DFT results

1. V2Mo5 [C2/m], (001) surface, 20.4 Å film: HSE06 E_vac − EF 3.69 eV
2. La5ZrZn6Sn6 [P-31m], middle pair: HSE06 density of electronic states g(E) within roughly 0.4 eV on either side of the Fermi level 0.314 states/eV per atom